Simulation summary

According to r²SCAN, tetragonal TbCoSi (space group P4/nmm) has a G-modulus of 58 GPa and a modulus of elasticity in tension of 144 GPa.
According to r²SCAN, TiRh2Cu (space group P4/mmm) has a G-modulus of 89 GPa and a modulus of elasticity in tension of 235 GPa.
At the r²SCAN level, triclinic W2Al3Ge (space group P1) shows a G-modulus of 103 GPa and a modulus of elasticity in tension of 259 GPa.
At the r²SCAN level, hexagonal NaU3O8 (space group P-62m) shows a G-modulus of 56 GPa and a modulus of elasticity in tension of 151 GPa.
According to r2SCAN+rVV10, rhombohedral HgSnF6 (space group R-3) has a G-modulus of 12 GPa and a modulus of elasticity in tension of 31 GPa.
According to r²SCAN, tetragonal LaGaAl (space group I4_1md) has a G-modulus of 48 GPa and a modulus of elasticity in tension of 118 GPa.
According to r²SCAN, Ti8Pb (space group I4/mmm) has a G-modulus of 40 GPa and a modulus of elasticity in tension of 107 GPa.
At the r2SCAN+rVV10 level, NbPdTe2 (space group P21/c) shows a G-modulus of 18 GPa and a modulus of elasticity in tension of 47 GPa.
According to r²SCAN, orthorhombic La2TiN3 (space group Immm) has a G-modulus of 85 GPa and a modulus of elasticity in tension of 213 GPa.
According to r²SCAN, tetragonal RbTi2OSe2 (space group P4/mmm) has a G-modulus of 35 GPa and a modulus of elasticity in tension of 86 GPa.
At the r2SCAN+rVV10 level, monoclinic K2Sb4S7 (space group C2/c) shows a G-modulus of 12 GPa and a modulus of elasticity in tension of 30 GPa.
According to r²SCAN, trigonal BaPdTeO6 (space group P312) has a G-modulus of 41 GPa and a modulus of elasticity in tension of 109 GPa.
At the r²SCAN level, hexagonal BaMn2Ru4O11 (space group P6_3mc) shows a G-modulus of 72 GPa and a modulus of elasticity in tension of 188 GPa.
At the r²SCAN level, MgV3O9 (space group C2/c) shows a G-modulus of 18 GPa and a modulus of elasticity in tension of 44 GPa.
According to r²SCAN, triclinic CuGe15Te8Se8 (space group P1) has a G-modulus of 18 GPa and a modulus of elasticity in tension of 44 GPa.
At the r2SCAN+rVV10 level, cubic Zr3Cd3O (space group Fd-3m) shows a G-modulus of 63 GPa and a modulus of elasticity in tension of 161 GPa.